{"formula": "polar Pca2₁ HfO₂ containing Be on 3.12% of cation sites together with compensating O-site vacancies on 1.56% of O sites", "case": "(001) epitaxial film, 0% biaxial strain, alloy modeled by one Hf₃₁BeO₆₃ SQS", "xc": "r2SCAN+rVV10", "effective number of nearest neighbors of Be": 3.0, "mean bond distance of Be to its bonded neighbours [Å]": 1.565, "effective number of nearest neighbors of Hf": 6.7, "mean bond distance of Hf to its bonded neighbours [Å]": 2.126, "effective number of nearest neighbors of O": 3.3, "mean bond distance of O to its bonded neighbours [Å]": 2.100}
{"formula": "polar Pca2₁ Hf₀.₅Zr₀.₅O₂ containing Be on 3.12% of cation sites together with compensating O-site vacancies on 1.56% of O sites", "case": "(111) epitaxial film, +2% biaxial strain, alloy modeled by one Zr₁₆Hf₁₅BeO₆₃ SQS", "xc": "r2SCAN+rVV10", "effective number of nearest neighbors of Be": 3.0, "mean bond distance of Be to its bonded neighbours [Å]": 1.562, "effective number of nearest neighbors of Hf": 6.6, "mean bond distance of Hf to its bonded neighbours [Å]": 2.134, "effective number of nearest neighbors of Zr": 6.5, "mean bond distance of Zr to its bonded neighbours [Å]": 2.150}
{"formula": "Be-doped tetragonal (P42/nmc) ZrO₂ with Be on 3.12% of cation sites and compensating vacancies on 1.56% of O sites", "case": "Zr₃₁BeO₆₃ SQS supercell, one configuration, matched to the polar phase's (001) plane at 0% biaxial strain, own lowest-energy orientation", "xc": "r2SCAN+rVV10", "remark": "the tetragonal cell is distorted, and is tetragonal only on average", "effective number of nearest neighbors of Be": 3.9, "mean bond distance of Be to its bonded neighbours [Å]": 1.674, "effective number of nearest neighbors of Zr": 6.4, "mean bond distance of Zr to its bonded neighbours [Å]": 2.142, "effective number of nearest neighbors of O": 3.1, "mean bond distance of O to its bonded neighbours [Å]": 2.117}